Computed values

When Sr₂TiTaO₆ (#123) is calculated with PBE, the density of states within about 0.2 eV of the Fermi energy is 0.221 states/eV per atom.
We ran PBE+D3(BJ) on ZrTiS₂Se₂ (#6) (-1.2% (100) biaxial strain) and found that its density of states within about 0.2 eV of the Fermi energy is 0.161 states/eV per atom, its energy difference ΔE with respect to the unstrained lattice is 3.257 meV/atom and its ⟨σ_∥⟩ (tension positive) is -1.760 GPa.
When AlB2-type calcium disilicide is calculated with PBEsol, the density of states within about 0.2 eV of the Fermi energy is 0.509 states/eV per atom, the average electron speed at the Fermi level is 6.624 10⁵ m/s and the total energy with respect to the R-3m structure is 56.55 meV/atom.
We ran r²SCAN on AgAl₃ (#123) (cell parameters taken from CuAl₃) and found that its density of states within about 0.2 eV of the Fermi energy is 0.293 states/eV per atom and its average electron speed at the Fermi level is 11.21 10⁵ m/s.